Simulation summary

crystal & case & theory & bond distance R(C–H) [Å] & internuclear distance of the carbon-carbon bond [Å] & height along the surface normal, measured from the adsorbate-free slab's topmost heavy atom [Å] \\
\hline
OH-terminated α-cristobalite SiO2(101) bearing 4.9 single Si–OH groups per square nanometer & C atom (bonded to 3 H and C; one of 4 alike) of intact adsorbed Zr(OEt)4, θ = 0.61 nm⁻² & r2SCAN+rVV10 & 1.09 & 1.52 & 3.1 \\